Calculated properties

Compound  Symmetry  System  Method  Remark  Result
(100) monoclinic Ti2Nb3Ru5 surface  C2/m  6.5 Å film  HSEsol  -  work function 3.7 eV
(100) tetragonal YZn2Ga2 surface  I4/mmm  8.1 Å film  r²SCAN  -  density of states within about 0.2 eV of the Fermi level 0.365 states/eV per atom
tetragonal Ag2HgBr4  I-42m  -  r2SCAN+SOC  -  electron effective mass 0.31 electron masses
Hf5S3Se5Te2  P3m1  P substituting for Se (site 2 of 5), 1 in 15  HSE06+D3(BJ)  -  density of states within about 0.4 eV of the Fermi level 0.092 states/eV per atom
triclinic Li4Al2Ga2Te5Se3  P1  -  PET-OMat-S (machine-learned potential)  -  volume 28 Å³ per atom
NaBi2TaO6  R3  Mo substituting for Ta, 1 in 4  GGA-PBEsol  doubtful: differences from other cells or methods may come from unequal k-meshes, smearings or other settings  largest spin moment on one atom 0.471 μB
tetragonal Ta2Nb2Mn  I4/mmm  -  GGA-PBEsol  without LO-TO splitting  highest zone-center phonon 254 cm⁻¹
ScCuSnS3  Cmc21  (110) surface, 10.8 Å film  WC  -  ionization energy 5.2 eV
(100) tetragonal TbRh2B2C surface  I4/mmm  7.5 Å film  GGA-PBEsol  -  work function 4.4 eV
tetragonal TiRhPtAu  I-4m2  -  GGA-PBEsol  without LO-TO splitting  highest zone-center phonon 214 cm⁻¹
δ-WN  -  -  r²SCAN  -  calculated band gap 0.0 eV
trigonal K2MgCoH6  P-3  neutral H self-interstitial, 30-atom cell, from the pure elements  r²SCAN  -  formation energy -0.4 eV
AgSn4Se5  I4/m  (100) surface, 9.2 Å film  GGA-PBEsol  -  calculated band gap 0.0 eV
(100) monoclinic Sb5Se5S2 surface  C2/m  19.7 Å film  GGA-PBEsol  -  mean distance to the nearest neighbour 2.672 Å; distance between the film's outermost nuclei 17.77 Å; shortest distance between two atoms 2.555 Å
triclinic La2Y3ScTe6  P-1  neutral Sc-on-Y antisite defect (site 1 of 2), 36-atom cell  HSE  -  density of states within about 0.4 eV of the Fermi level 0.571 states/eV per atom
cubic ordered Sr0.75Ca0.25Se  Pm-3m  -  GGA-PBEsol  -  density 4.457 g/cm³; mean distance to the nearest neighbour 3.066 Å; lattice constant a 6.132 Å; mean distance from Sr to its 6 nearest neighbours 3.066 Å; mean distance from Ca to its 6 nearest neighbours 3.066 Å
monoclinic MgZnGe3O8  Cm  neutral Mg self-interstitial, 26-atom cell, from the pure elements  PET-OMat-S (machine-learned potential)  doubtful: a label or description may not fit the structure that was computed  formation energy 0.2 eV
rhombohedral Hf3Zr4TaN8  R-3m  -  WC  -  density of states within about 0.4 eV of the Fermi level 0.321 states/eV per atom
B20 RuSi  -  Cl on the Ru site, 1 in 16  r²SCAN  -  lattice constant a 4.724 Å; mean distance from the doped site to its 13 nearest neighbours 2.814 Å; change in volume per atom 0.935 %
TiSn4Se10  -  neutral Se-site vacancy (site 5 of 5) in a sheet, 30-atom cell  HSE  -  work function 5.1 eV
tetragonal Ti4N3  I4/mmm  -  HISS  -  calculated band gap 0.0 eV
Ti2Ni3Si4  Cmce  (110) surface, 7.0 Å film  HSE  doubtful: it includes the strain energy of another functional's geometry  surface energy 2.0 J/m²
(010) orthorhombic ZrCuGa surface  Pnma  4.1 Å film  HSE  -  calculated band gap 0.0 eV
Pb6Se5Te  P-3m1  -  vdW-DF-C09  doubtful  hole mass (harmonic mean over directions) 0.130 m_e